Calculated properties

1T-platinum diselenide, nanosheet, 2 layers thick
functional: DFT-r2SCAN
electron affinity: 4.69 eV

cubic diamond (carbon)
functional: MACE-MPA-0 (machine-learned potential)
longitudinal speed of sound in a polycrystal: 16.02 km/s
transverse speed of sound in a polycrystal: 10.73 km/s
elastic Debye temperature: 1951 K
measured: longitudinal speed of sound 18.6 km/s (diamond), transverse speed of sound 12.8 km/s (diamond), Debye temperature 2230 K (diamond, limit as T approaches 0 K)